Computed values

compound; space group; system; functional; remark; result
orthorhombic Sb2S3; -; C_i, optimal growth conditions for doping, C at 0 eV on a chemical-potential scale where the pure element is 0; r2SCAN+rVV10 with HSE06 band edges; "a lower state may be missing; not checked against measurements"; "formation energy at the VBM for charge state +4 -0.14 eV; formation energy at the VBM for charge state +3 0.81 eV; formation energy at the VBM for charge state +2 1.12 eV; formation energy at the VBM for charge state +1 2.08 eV; formation energy at the VBM for charge state 0 3.25 eV; formation energy at the VBM for charge state -1 4.04 eV"
Si2N2O; -; O recoil, Si2N2O-type structure (a > b > c), 2 Si neighbours, 200 atoms, 0 K, knock-on launched ≈3° from [010], 74° off the nearest bonded-neighbour direction, 1.6 Å impact parameter with the Si atom 0.4 Å ahead, single 18.8 eV recoil; r2SCAN molecular dynamics; -; "potential energy relative to the perfect crystal at 2.99 fs 0.63 eV; potential energy relative to the perfect crystal at 3.74 fs 0.95 eV; potential energy relative to the perfect crystal at 6 fs 2.30 eV; potential energy relative to the perfect crystal at 8.33 fs 4.39 eV; potential energy relative to the perfect crystal at 12.53 fs 8.36 eV; potential energy relative to the perfect crystal at 18.79 fs 10.80 eV"
lone Ta ad-atom on Nb(100); -; -; r2SCAN+rVV10; this method missed its lab check on metal adatoms; adatom adsorption energy E_ads (gas-phase atom as zero, negative if bound) -7.404 eV
a-SiO2/a-InGaZnO4 stack (model 2); -; "Si atom (bonded to 3 O at 1.59 to 1.60 Å and 1 F at 1.61 Å; bonded to the added F; 3.4 Å into the amorphous SiO2 from the interface) at an O vacancy with added 2 F (charge 0; 1.8 Å into the amorphous SiO2 from the interface) in a stack"; PBEsol ΔSCF on HSE06 geometries; "atoms' shifts narrowly missed their lab check; one small model of the interface; the frozen core made Si's shifts 12% too large in test molecules"; "Si 2p binding energy shift with respect to the same atom without the defect 1.02 eV; Si 2p core-level shift in the initial-state approximation, with respect to the same atom in the absence of the defect 0.83 eV; ΔEB^final(Si 2p), screening term only, vs. the same atom without the defect 0.19 eV"
Ni; No. 225; S_i migration, FM, at the highest saddle point for 3D diffusion, S coordinated by 6 Ni; RPBE; -; "Bader charge on S -0.52 e; QTAIM atomic basin volume of S 12.0 Å3; S magnetic moment 0.01 μ_B; defect-induced change in the total magnetic moment -3.5 μ_B"
wurtzite ZnO co-doped with Na (4.17% of cation sites) and B (4.17% of cation sites); -; zero stress, one Zn44Na2B2O48 special quasirandom structure (SQS); r2SCAN+rVV10; -; mean qB(B) 2.42 e
4H-SiC; -; Cl_C–Sc_Si center, 4H polytype, charge -2, on the C site with 4 Si at 1.88 to 1.90 Å and the Si site with 4 C at 1.88 to 1.89 Å, atom: Cl with 3 Si at 2.12 to 2.57 Å and 1 Sc at 2.31 Å, part of the defect; PBEsol ΔSCF on r2SCAN geometries; such values missed their lab check, which had only other elements; Cl 2p core-level shift with respect to Cl_C in the +3 charge state -2.95 eV
aqueous cleavage of the Si-H bond of Si(CH3)3-H (a cluster model of hydrogen-rich SiC or SiCO) by F⁻; -; associative pathway, 3 additional explicit waters, etchant concentration 1 mol/L; DLPNO-CCSD(T)/CBS//B3LYP-D4 plus ωB97M-V/SMD solvation; this method missed its lab check; ΔGPC relative to isolated reactants (T = 25 °C) 6.7 kJ/mol
(0001) face of beta-Si3N4 bearing 6.0 NH2 and 6.0 NH species per square nanometre; -; "Cl atom (in Cl3H3N2W; bonded to W; one of 3 alike) of the adsorbed product of the step N-WCl4* + N2H4 → N-WCl3(NHNH2)* + HCl (earlier: WCl5 binds at N-H and loses Cl as HCl), adsorbate coverage of 0.67 per nm²"; PBEsol ΔSCF on r2SCAN+rVV10 geometries; "not checked against measurements; the product may have lower forms"; Cl 2p3/2 XPS chemical shift referenced to the Cl atom bonded to H in the free HCl molecule -5.17 eV
YF3(010) with an extra YF3 formula unit; -; reaction Y* + 3 F* + 3 Sn(acac)2(g) → Y(acac)3(g) + 3 SnF(acac)(g) at the added Y atom (originally bonded to 6 F), simulation cell with a 1.66 nm² cross-section parallel to the surface; r2SCAN+rVV10; this method missed its lab check on which materials etch; energy change of the overall reaction per etched atom 1.43 eV
O interstitial defect in the vicinity of the monoclinic HfO2(001)/a-SiO2 interface; -; 2.1 Å into the monoclinic HfO2 from interface 1, bonded to 1 O at charge +2, bonded to 1 Hf + 2 Si at charge -2; r²SCAN; "one site in one model; a metastable level in HSE06; includes a wider rearrangement of the stack; the defect moves or rebonds away from this site; not converged with the cell's size; its depth differs with its charge; the same calculation in HSE06 missed its lab check"; (+1/0) charge transition level above the VBM of monoclinic HfO2 0.34 eV
the reaction H2* → 2 H* on Si-terminated PtSi(011) (axes b < a < c) precovered with 15.8 Si per nm²; -; 1.58 nm² cell; harmonic transition-state theory on RPBE//rev-vdW-DF2; the search may have missed a lower arrangement of the layer; "log10(kf/s⁻¹) at 200 °C 1.7; log10(kf/s⁻¹) at 300 °C 3.0; log10(kf/s⁻¹) at 400 °C 3.9; common logarithm of the reaction probability per molecule striking the surface from the gas at 300 °C -8.8"
H2 on the mixed aluminum/ruthenium-terminated RuAl (110) surface; -; -; rev-vdW-DF2; -; "shortest interfacial H–Ru bond, adsorbate H to surface Ru 1.72 Å; H–H bond distance in the adsorbate 0.94 Å"
low-cristobalite SiO2 (101) facet terminated by single silanols at 4.9/nm²; -; "O atom (in Cl3HOV; bonded to H and V; donating an H bond to O) of the adsorbed product of the step O-H* + VOCl3 → O-VCl3(OH)*, adsorbate coverage of 0.61 per nm²"; PBEsol ΔSCF on r2SCAN+rVV10 geometries; "not checked against measurements; the product may have lower forms"; O 1s XPS chemical shift referenced to the O atom bonded to V in the free VOCl3 molecule -0.86 eV
intermetallic Al3Sc; No. 221; hydrogen atoms inserted at random interstitial positions, concentration of 12.0 per 100 lattice sites, initially placed at the site identified by a DFT search; PBEsol; the interstitials may not be on their most stable site; ΔE per interstitial when the relaxation is started instead from the site chosen by a machine-learned potential 0.02 eV
MgZn3Se4; P-43m; Cd on Mg's site, an ordered alloy; r2SCAN with HSE06 band edges; -; single stable charge state of the dopant 0.00 e